A15 V<sub>3</sub>Pd, strained +1.12% in shear between [001] and [110] / BEEF-vdW / mean density of states in a window of roughly ±0.2 eV centred on E<sub>F</sub> 1.646 states/eV per atom
Y<sub>2</sub>GaAl<sub>4</sub>Si (#38), +0.75% (001) biaxial strain / HSE06 / mean density of states in a window of roughly ±0.2 eV centred on E<sub>F</sub> 0.191 states/eV per atom / E(ε) − E(0) 0.416 meV atom⁻¹ / average of the two in-plane principal stresses (tension taken as positive) 0.495 GPa
YAuZn<sub>4</sub> (#216), lattice fixed to that of YRhZn<sub>4</sub> / r2SCAN / mean density of states in a window of roughly ±0.2 eV centred on E<sub>F</sub> 0.516 states/eV per atom
Ti<sub>3</sub>NbC<sub>2</sub>N<sub>2</sub> (#160), -3% [11-20] uniaxial strain / vdW-DF-cx / mean density of states in a window of roughly ±0.2 eV centred on E<sub>F</sub> 0.367 states/eV per atom